We ran r2SCAN+rVV10 on RaCuScSe3 in Cmcm and found that its electrons per atom (filled shells, Cu 3d) is 9.8, its band centre from the valence band top (filled shells, Cu 3d) is -2.11 eV, its electrons per atom (filled shells, Sc 3d) is 1.7, its electrons per atom (filled shells, Se 4p) is 5.0 and its band centre from the valence band top (filled shells, Se 4p) is -3.01 eV.